Simulation summary

Mo3Si5C8 (space group R3m), P-on-Si substitution (PSi) (site 4 of 5), doped with 20% phosphorus | TPSS | density of states within about 0.4 eV of the Fermi level: 0.434 states/eV per atom